First-principles data

Q: What does r2SCAN meta-GGA give for RbAgSiF6 in P312, #149?
A: The lattice constant a is 5.775 Å and the lattice constant c is 5.312 Å.